| compound | symmetry | functional | remark | result |
|---|---|---|---|---|
| Y2ScGa3O9 (yttrium scandium gallium oxide) | P6_3, hexagonal | HSE | - | theoretical density 5.410 g/cm3; mean NN distance 1.984 Å; lattice constant a 5.920 Å; c lattice constant 11.65 Å; mean separation ⟨d⟩ between yttrium and its 7 closest neighbors 2.303 Å; mean separation ⟨d⟩ between scandium and its 7 closest neighbors 2.223 Å |
| LaOs2GaCuC | P4mm, tetragonal | r²SCAN | - | theoretical density 11.71 g/cm3; mean NN distance 2.286 Å; mean separation ⟨d⟩ between gallium and its 5 closest neighbors 2.541 Å; mean separation ⟨d⟩ between copper and its 5 closest neighbors 2.589 Å |
| Ge2Mg2Se3Te | Cm, monoclinic | HSE | - | theoretical density 4.992 g/cm3; mean NN distance 2.657 Å; lattice constant a 13.52 Å; b-axis length 3.993 Å; c lattice constant 6.955 Å; interaxial angle β in the conventional cell 98.25 ° |
| MgCu3O4 | Cmmm | r²SCAN | - | theoretical density 5.962 g/cm3; mean NN distance 1.996 Å; lattice constant a 5.620 Å; c lattice constant 2.832 Å |
| Sc10CoNi | P-1 | r²SCAN | - | theoretical density 3.615 g/cm3; mean NN distance 2.772 Å; lattice constant a 5.788 Å; b-axis length 6.598 Å; c lattice constant 7.783 Å; mean separation ⟨d⟩ between cobalt and its 8 closest neighbors 2.717 Å |
| intermetallic BaSr3Pd2Au | R3m, rhombohedral | r²SCAN | - | theoretical density 6.161 g/cm3; mean NN distance 3.246 Å; lattice constant a 5.320 Å; c lattice constant 26.72 Å; mean separation ⟨d⟩ between strontium and its 5 closest neighbors 3.266 Å; mean separation ⟨d⟩ between barium and its 5 closest neighbors 3.318 Å |
| Te4O6ClF3 | P1, triclinic | HSE06+D3 | - | theoretical density 4.947 g/cm3; mean NN distance 1.929 Å; lattice constant a 5.222 Å; b-axis length 6.594 Å; c lattice constant 7.237 Å; average nearest-neighbor distance for fluorine atoms 1.949 Å |
| intermetallic Hf4Zr2MnZn5 | Cm, monoclinic | r²SCAN | - | theoretical density 10.09 g/cm3; mean NN distance 2.785 Å; lattice constant a 15.31 Å; b-axis length 4.634 Å; c lattice constant 6.561 Å; interaxial angle β in the conventional cell 115.3 ° |
| Ga4SiGeSe2 | I-4 | r²SCAN | - | theoretical density 4.759 g/cm3; mean NN distance 2.434 Å; lattice constant a 5.704 Å; c lattice constant 11.53 Å; mean separation ⟨d⟩ between germanium and its 4 closest neighbors 2.417 Å; mean separation ⟨d⟩ between silicon and its 4 closest neighbors 2.387 Å |
| Y6AsBi2Sb3 | C2 | r²SCAN | - | theoretical density 6.511 g/cm3; mean NN distance 3.029 Å; lattice constant a 7.578 Å; b-axis length 13.12 Å; c lattice constant 7.574 Å; interaxial angle β in the conventional cell 109.5 ° |
| NiPt3Si4 | Pm | r²SCAN | - | theoretical density 10.98 g/cm3; mean NN distance 2.370 Å; lattice constant a 5.460 Å; b-axis length 3.548 Å; c lattice constant 5.906 Å; interaxial angle β in the conventional cell 90.20 ° |
| Fe2Si3Ge5As3P5 | P1, triclinic | r²SCAN | - | theoretical density 4.950 g/cm3; mean NN distance 2.319 Å; lattice constant a 6.234 Å; b-axis length 6.436 Å; c lattice constant 8.772 Å; mean separation ⟨d⟩ between silicon and its 4 closest neighbors 2.350 Å |
| BaSr2Fe2Si4O14 | C2, monoclinic | r²SCAN | - | theoretical density 4.299 g/cm3; mean NN distance 1.779 Å; lattice constant a 14.59 Å; b-axis length 7.863 Å; c lattice constant 5.126 Å; interaxial angle β in the conventional cell 92.22 ° |
| MgCu2SiS2Te2 | Fmm2, orthorhombic | HSE | - | theoretical density 4.504 g/cm3; mean NN distance 2.340 Å; lattice constant a 8.110 Å; b-axis length 8.235 Å; c lattice constant 11.01 Å; mean separation ⟨d⟩ between tellurium and its 4 closest neighbors 2.607 Å |
| Sc4Ti4Si3Ge | I4mm, tetragonal | r²SCAN | - | theoretical density 4.001 g/cm3; mean NN distance 2.735 Å; lattice constant a 5.504 Å; c lattice constant 14.47 Å; mean separation ⟨d⟩ between silicon and its 9 closest neighbors 2.769 Å; mean separation ⟨d⟩ between germanium and its 9 closest neighbors 2.784 Å |
| Cd4ZrTiO8 (cadmium zirconium titanium oxide) | P222_1, orthorhombic | r²SCAN | - | theoretical density 6.178 g/cm3; mean NN distance 2.073 Å; lattice constant a 6.549 Å; b-axis length 6.557 Å; c lattice constant 8.972 Å; mean separation ⟨d⟩ between titanium and its 6 closest neighbors 1.993 Å |
| Ge8Se5S3 | Cm | r2SCAN+rVV10 | - | theoretical density 4.388 g/cm3; mean NN distance 2.465 Å; lattice constant a 12.41 Å; b-axis length 7.174 Å; c lattice constant 9.113 Å; interaxial angle β in the conventional cell 90.09 ° |
| Pb8Sn2S8TeSe | Amm2, orthorhombic | HSE | - | theoretical density 6.986 g/cm3; mean NN distance 2.816 Å; lattice constant a 6.000 Å; b-axis length 6.001 Å; c lattice constant 31.14 Å; mean separation ⟨d⟩ between selenium and its 6 closest neighbors 3.127 Å |
| intermetallic Fe5Ag3PtNi | Pmm2, orthorhombic | GGA-PBEsol | - | theoretical density 10.62 g/cm3; mean NN distance 2.541 Å; lattice constant a 2.651 Å; b-axis length 3.790 Å; c lattice constant 13.33 Å; mean separation ⟨d⟩ between platinum and its 12 closest neighbors 2.655 Å |
| Sr6SnGeO2 | Imm2, orthorhombic | GGA-PBEsol | - | theoretical density 4.804 g/cm3; mean NN distance 2.695 Å; lattice constant a 7.150 Å; b-axis length 10.10 Å; c lattice constant 7.168 Å; mean separation ⟨d⟩ between germanium and its 12 closest neighbors 3.579 Å |
| intermetallic Ni3PdAu2Zn2 | Fmmm, orthorhombic | r²SCAN | - | theoretical density 12.43 g/cm3; mean NN distance 2.626 Å; lattice constant a 7.382 Å; b-axis length 7.472 Å; c lattice constant 7.820 Å; mean separation ⟨d⟩ between nickel and its 12 closest neighbors 2.673 Å |
| intermetallic MnFeCo2Ni6 | P2_1/m, monoclinic | r²SCAN | - | theoretical density 8.762 g/cm3; mean NN distance 2.456 Å; lattice constant a 7.918 Å; b-axis length 3.504 Å; c lattice constant 7.935 Å; interaxial angle β in the conventional cell 90.30 ° |
| HfZr2S2Te4 | Cm, monoclinic | r2SCAN+D3(BJ) | - | theoretical density 6.055 g/cm3; mean NN distance 2.692 Å; lattice constant a 20.10 Å; b-axis length 3.878 Å; c lattice constant 6.584 Å; interaxial angle β in the conventional cell 91.14 ° |
| Zr2NbTi3Ge2Si | Amm2, orthorhombic | r²SCAN | - | theoretical density 6.307 g/cm3; mean NN distance 2.646 Å; lattice constant a 3.704 Å; b-axis length 12.06 Å; c lattice constant 6.980 Å; mean separation ⟨d⟩ between zirconium and its 11 closest neighbors 2.967 Å |
| Y3NiPtAg3 | P-62c | r²SCAN | - | theoretical density 8.291 g/cm3; mean NN distance 2.855 Å; lattice constant a 7.314 Å; c lattice constant 7.299 Å; mean separation ⟨d⟩ between platinum and its 9 closest neighbors 2.893 Å; mean separation ⟨d⟩ between nickel and its 9 closest neighbors 2.858 Å |
| intermetallic Ba3Sr2Ca | Pm, monoclinic | GGA-PBEsol | - | theoretical density 3.285 g/cm3; mean NN distance 4.158 Å; lattice constant a 7.263 Å; b-axis length 6.894 Å; c lattice constant 7.295 Å; interaxial angle β in the conventional cell 119.8 ° |
| VCr3Fe5 | Imm2 | r²SCAN | doubtful | theoretical density 7.532 g/cm3; mean NN distance 2.464 Å; lattice constant a 2.896 Å; b-axis length 8.634 Å; c lattice constant 8.573 Å; mean separation ⟨d⟩ between chromium and its 8 closest neighbors 2.484 Å |
| Cd8SeSTe6 | Pm, monoclinic | GGA-PBEsol | - | theoretical density 5.782 g/cm3; mean NN distance 2.707 Å; lattice constant a 7.762 Å; b-axis length 4.491 Å; c lattice constant 14.87 Å; interaxial angle β in the conventional cell 100.1 ° |
| intermetallic SrCa2Ga9 | R-3m, rhombohedral | GGA-PBEsol | doubtful | theoretical density 5.473 g/cm3; mean NN distance 2.821 Å; c lattice constant 26.33 Å |
| Rb4AlIn2GaAs4O2 | P1, triclinic | HSE | - | theoretical density 4.509 g/cm3; mean NN distance 2.446 Å; lattice constant a 6.602 Å; b-axis length 7.647 Å; c lattice constant 8.346 Å; average nearest-neighbor distance for gallium atoms 1.852 Å |
| Cu4ICl3 | P-43m, cubic | r²SCAN | - | theoretical density 4.787 g/cm3; mean NN distance 2.371 Å; lattice constant a 5.530 Å; mean separation ⟨d⟩ between iodine and its 4 closest neighbors 2.567 Å; mean separation ⟨d⟩ between chlorine and its 4 closest neighbors 2.343 Å |
| intermetallic W2Co2Cu3Ni | Fmmm, orthorhombic | r²SCAN | - | theoretical density 12.58 g/cm3; mean NN distance 2.442 Å; lattice constant a 6.737 Å; b-axis length 7.074 Å; c lattice constant 8.144 Å; mean separation ⟨d⟩ between cobalt and its 12 closest neighbors 2.594 Å |